Formula  System  Method  Remark  Core-level Ir 4f7/2 binding energy (from the Fermi level, calibrated to one measured line) [eV]  Core-level Ir 4f7/2 binding-energy shift (relative to the substrate's own line) [eV]
(2×2)-O_fcc/Ir(111) at θ_O = 0.25  surface Ir atom (bonded to 9 Ir, and to F of the adsorbate; 1.2 Å below the adsorbate-free surface's top heavy atom; one of 3 alike) beside reacted NF3 (split into NO (with O from the slab, with no bond to the surface) and 3 × F (on Ir)), adsorbed at an areal density of 0.98/nm²  PBEsol ΔSCF on r2SCAN+rVV10 geometries  its lab check passed, but had no case like this; other products may be lower  60.86  0.05